{"compound": "CNC(CH2)NC adsorbed on the Ru(0001) surface", "method": "rev-vdW-DF2", "remark": "this method missed its lab check", "formation energy (against CH4(g), NH3(g) and H2(g)) [eV]": 5.25}